First-principles data

## BaIn2P2 (P63/mmc)
r²SCAN results
formation energy: -0.77 eV/atom

## ZrAg5O3 (P31m)
HSE06 results
formation energy: -0.79 eV/atom